{"compound": "CoAu5Ga2Bi2", "space_group": "P3m1", "method": "MACE-MPA-0 (machine-learned potential)", "bulk modulus K [GPa]": 65}
{"compound": "tetragonal PtPd2Au", "space_group": "P4/mmm, No. 123", "method": "EAM (force field)", "bulk modulus K [GPa]": 205}
{"compound": "tetragonal YCoRuGe2", "space_group": "I-4m2, No. 119", "method": "MACE-MPA-0 (machine-learned potential)", "bulk modulus K [GPa]": 122}
{"compound": "TaCo8", "space_group": "I4/mmm", "method": "SevenNet-0 (machine-learned potential)", "bulk modulus K [GPa]": 186}
{"compound": "orthorhombic C2N2Se3", "space_group": "Pnma, No. 62", "method": "rVV10", "bulk modulus K [GPa]": 14}
{"compound": "orthorhombic PtCoNi2Al4", "space_group": "Amm2, No. 38", "method": "PET-OMat-S (machine-learned potential)", "bulk modulus K [GPa]": 166}
{"compound": "tetragonal Pt2Ni3", "space_group": "I4/mmm, No. 139", "system": "constrained to the Pt2Ag3 lattice", "method": "SevenNet-0 (machine-learned potential)", "bulk modulus K [GPa]": 60}
{"compound": "MgB2Se4", "space_group": "I4/m", "method": "r²SCAN", "bulk modulus K [GPa]": 35}
{"compound": "orthorhombic GdCoPbSi2", "space_group": "Ama2, No. 40", "method": "PET-OMat-S (machine-learned potential)", "bulk modulus K [GPa]": 89}
{"compound": "orthorhombic Ba2MgAs2", "space_group": "Cmc2_1, No. 36", "method": "PET-OMat-S (machine-learned potential)", "bulk modulus K [GPa]": 34}
{"compound": "monoclinic Rh6Cu3AlIn2", "space_group": "C2/m, No. 12", "method": "r²SCAN", "bulk modulus K [GPa]": 193}
{"compound": "monoclinic KSnH", "space_group": "P2_1/m, No. 11", "method": "GGA-PBEsol", "bulk modulus K [GPa]": 16}